Calculated properties

PBE0-D3(BJ) on r²SCAN+rVV10 geometries run on phosphosilicate glass with one P to eight Si (modelled as Si32P4O74), reaction P-O + HF → P-F + H-O of one molecule with one P-O bond, at one 1.56 Å bond picked as typical, with the attacked P bonded to 4 O, and the leaving O to 1 P and 1 Si at an angle of 143° to the bond (remark: the glass is a bond-switching model; the highest of 3 saddles; the H passes by way of another atom; a higher saddle may lie on the way) finished: computed Eg (Γ point, TS) = 7.29 eV
PBE0-D3(BJ) on r²SCAN+rVV10 geometries run on non-crystalline SrTiO₃, reaction Sr-O + H2O → Sr-OH + H-O of one molecule with one Sr-O bond, one representative site: d(Sr–O) = 2.59 Å, attacked Sr neighbors 7 O, leaving O neighbors 1 Ti + 3 Sr, ∠Sr–O–X = 89°, 97°, 110° from this bond (remark: a learned potential made the glass; the attacked bond doesn't fully break) finished: computed Eg (Γ point, TS) = 5.27 eV, computed Γ-point electronic gap of the cell in the reaction's final state = 5.20 eV
r²SCAN+rVV10 run on methyl-terminated OSG (SiCOH) with Me/Si ≈ 0.33 (Si₃₀C₁₀O₅₅H₃₀ cell), reaction Si-CH3 + HF → Si-F + CH4 of one molecule with one Si-CH3 bond, single site chosen for a low-energy transition state: bond length 1.84 Å, Si under attack with 3 O and 1 C neighbors, departing C with 3 H and 1 Si neighbors and angles to the bond of 110°, 111° and 112° (remark: the glass is a bond-switching model) finished: computed HOMO–LUMO gap at Γ of the initial molecule-free cell = 6.20 eV, computed Eg (supercell, Γ, pre-reaction complex) = 6.21 eV, computed Eg (Γ point, TS) = 6.19 eV, computed Γ-point electronic gap of the cell in the reaction's final state = 6.19 eV
r²SCAN+rVV10 run on FSG (SiOF) with 7 at.% F (modeled as Si₃₆F₈O₆₈), reaction Si-O + HCl → Si-Cl + H-O of one molecule with one Si-O bond, at one 1.59 Å bond picked as typical, with the attacked Si bonded to 1 F and 3 O, and the leaving O to 2 Si at an angle of 153° to the bond (remark: the glass is a bond-switching model) finished: computed HOMO–LUMO gap at Γ of the initial molecule-free cell = 6.39 eV, computed Eg (supercell, Γ, pre-reaction complex) = 5.97 eV
PBE0-D3(BJ) on r²SCAN+rVV10 geometries run on non-crystalline Y₂O₃, reaction Y-O + HF → Y-F + H-O of one molecule with one Y-O bond, for one 2.19 Å Y–O linkage taken as typical, its attacked Y having 6 bonds to O and its outgoing O bridging 4 Y at 107°, 110° and 133° to the linkage (remark: a learned potential made the glass; the molecule falls apart with no barrier; the attacked bond doesn't fully break) finished: computed Γ-point electronic gap of the cell in the reaction's final state = 6.08 eV
PBE0-D3(BJ) on r²SCAN+rVV10 geometries run on amorphous Ta2O5, reaction Ta-O + H2O → Ta-OH + H-O of one molecule with one Ta-O bond, at one 2.07 Å bond picked as typical, with the attacked Ta bonded to 6 O, and the leaving O to 3 Ta at angles of 106° and 106° to the bond (remark: a learned potential made the glass; the attacked bond doesn't fully break) finished: computed Eg (Γ point, TS) = 5.41 eV, computed Γ-point electronic gap of the cell in the reaction's final state = 5.49 eV
PBE0-D3(BJ) on r²SCAN+rVV10 geometries run on borosilicate glass with four B to 15 Si (modelled as Si30B8O72), reaction Si-O + H2O → Si-OH + H-O of one molecule with one Si-O bond, at one 1.63 Å bond picked for a low transition state and for a low product, with the attacked Si bonded to 4 O, and the leaving O to 1 B and 1 Si at an angle of 137° to the bond (remark: the glass is a bond-switching model) finished: computed HOMO–LUMO gap at Γ of the initial molecule-free cell = 8.28 eV, computed Eg (supercell, Γ, pre-reaction complex) = 7.88 eV, computed Eg (Γ point, TS) = 8.14 eV, computed Γ-point electronic gap of the cell in the reaction's final state = 8.36 eV
PBE0-D3(BJ) on r²SCAN+rVV10 geometries run on hydrogenated amorphous silicon carbonitride (SiCN:H) with 39% H (modelled as Si36N22C28H54), reaction Si-N + CH3OH → Si-OCH3 + H-N of one molecule with one Si-N bond, at one 1.76 Å bond picked as typical, with the attacked Si bonded to 4 N, and the leaving N to 1 H and 2 Si at angles of 112° and 113° to the bond (remark: the glass is a bond-switching model; the highest of 2 saddles) finished: computed Eg (Γ point, TS) = 5.53 eV
PBE0-D3(BJ) on r²SCAN+rVV10 geometries run on hydrogenated amorphous silicon carbonitride (a-SiCN:H, 21 at.% H, Si₄₆N₃₂C₂₆H₂₈ cell), reaction Si-H + H2O → Si-OH + H2 of one molecule with one Si-H bond, at one 1.49 Å Si–H bond selected for a low transition-state energy, attacked Si coordinated by 1 H, 1 N and 2 C, leaving H by 1 Si (remark: the glass is a bond-switching model; this glass's gap and easiest reactions may be those of defects) finished: computed HOMO–LUMO gap at Γ of the initial molecule-free cell = 3.17 eV, computed Eg (supercell, Γ, pre-reaction complex) = 3.14 eV, computed Eg (Γ point, TS) = 3.12 eV, computed Γ-point electronic gap of the cell in the reaction's final state = 3.15 eV
PBE0-D3(BJ) on r²SCAN+rVV10 geometries run on BPSG oxide with atomic ratios B/Si = 3/14 and P/Si = 2/14 (simulation cell Si₂₈B₆P₄O₇₅), reaction Si-O + H2 → Si-H + H-O of one molecule with one Si-O bond, scission of a representative 1.62 Å bond, with 4 O around the attacked silicon and 2 Si subtending 136° at the leaving oxygen (remark: the glass is a bond-switching model) finished: computed HOMO–LUMO gap at Γ of the initial molecule-free cell = 7.73 eV, computed Eg (supercell, Γ, pre-reaction complex) = 7.77 eV, computed Eg (Γ point, TS) = 7.64 eV, computed Γ-point electronic gap of the cell in the reaction's final state = 7.88 eV
r²SCAN+rVV10 run on non-crystalline SnO₂, reaction Sn-O + HF → Sn-F + H-O of one molecule with one Sn-O bond, attack on Sn bonded to 6 O, cleaving one typical 2.02 Å bond to O that links 3 Sn, at 123° and 139° to that bond (remark: a learned potential made the glass) finished: computed HOMO–LUMO gap at Γ of the initial molecule-free cell = 1.26 eV
PBE0-D3(BJ) on r²SCAN+rVV10 geometries run on amorphous GeS2, reaction Ge-S + HF → Ge-F + H-S of one molecule with one Ge-S bond, at one 2.26 Å bond picked as typical, with the attacked Ge bonded to 4 S, and the leaving S to 2 Ge at an angle of 82° to the bond (remark: a learned potential made the glass) finished: computed HOMO–LUMO gap at Γ of the initial molecule-free cell = 3.29 eV, computed Eg (supercell, Γ, pre-reaction complex) = 3.19 eV, computed Eg (Γ point, TS) = 3.09 eV, computed Γ-point electronic gap of the cell in the reaction's final state = 3.33 eV
PBE0-D3(BJ) on r²SCAN+rVV10 geometries run on a-Si:H with 10 at.% H (H₁₂Si₁₀₈ model), reaction Si-H + HF → Si-F + H2 of one molecule with one Si-H bond, for a typical Si–H bond of 1.5 Å, d(Si–H) = 1.50 Å and d(Si–Si) = 2.35, 2.36, 2.36 Å at the attacked Si, departing H coordinated to 1 Si (remark: a learned potential made the glass) finished: computed HOMO–LUMO gap at Γ of the initial molecule-free cell = 2.44 eV, computed Eg (supercell, Γ, pre-reaction complex) = 2.46 eV, computed Eg (Γ point, TS) = 2.44 eV, computed Γ-point electronic gap of the cell in the reaction's final state = 2.43 eV
PBE0-D3(BJ) on r²SCAN+rVV10 geometries run on SiOCN glass (H atomic fraction 11%, model stoichiometry Si₄₀O₄₀N₁₈C₁₀H₁₄), reaction Si-O + H2 → Si-H + H-O of one molecule with one Si-O bond, at a typical Si–O–Si linkage of 120°, breaking bond 1.62 Å, target Si bonded to 3 O and 1 N, leaving O to 2 Si (remark: the glass is a bond-switching model; the attacked bond doesn't fully break) finished: computed Eg (Γ point, TS) = 6.51 eV, computed Γ-point electronic gap of the cell in the reaction's final state = 6.29 eV
r²SCAN+rVV10 run on SiBCN glass (H atomic fraction 8%, model stoichiometry Si₂₈B₂₄N₅₄C₈H₁₀), reaction B-N + HF → B-F + H-N of one molecule with one B-N bond, at one 1.44 Å bond picked for a low transition state, with the attacked B bonded to 3 N, and the leaving N to 1 H, 1 B and 1 Si at angles of 116° and 118° to the bond (remark: the glass is a bond-switching model; this glass's gap and easiest reactions may be those of defects; the highest of 2 saddles; the attacked bond doesn't fully break) finished: computed Eg (Γ point, TS) = 2.21 eV
PBE0-D3(BJ) on r²SCAN+rVV10 geometries run on organosilicate glass (SiCOH) with two methyl groups to three Si (modelled as Si27C18O45H54), reaction Si-O + HBr → Si-Br + H-O of one molecule with one Si-O bond, at one 1.62 Å bond picked as typical, with the attacked Si bonded to 4 O, and the leaving O to 2 Si at an angle of 139° to the bond (remark: the glass is a bond-switching model) finished: computed HOMO–LUMO gap at Γ of the initial molecule-free cell = 7.97 eV, computed Eg (supercell, Γ, pre-reaction complex) = 7.55 eV, computed Eg (Γ point, TS) = 6.61 eV, computed Γ-point electronic gap of the cell in the reaction's final state = 7.79 eV